First-principles data

Task: estimate the HSE06 hybrid DFT result for Zr8N7 in C2/m.
Answer: electronic DOS in a window of about ±0.4 eV centered on the Fermi energy 0.261 states/eV per atom